DFT results

tetragonal PdGa5 in I4/mcm, neutral palladium monovacancy, supercell of 24 atoms by DFT (PBE) (remark: doubtful) -> density of states within about 0.4 eV of the Fermi level 0.308 states/eV per atom